bare Co(0001), surface Co atom (bonded to 9 Co, and to C of the adsorbate; 0.1 Å above the adsorbate-free surface's top heavy atom; one of 3 alike) beside reacted ZnMe2 (split into CH3Zn (on Co) and CH3 (on Co)), coverage 1.19 per nm² by r²SCAN+rVV10 (remark: other products may be lower) -> shortest Co–Co bond length 2.43 Å, maximum bond distance r$_{max}$(Co–Co) 2.49 Å, d(Co–C_ads) 2.15 Å